Simulation summary

BaAg<sub>2</sub>SnS<sub>4</sub> (No. 23), (010) surface plane, 3.6 Å film; WC; VBM depth below vacuum 5.89 eV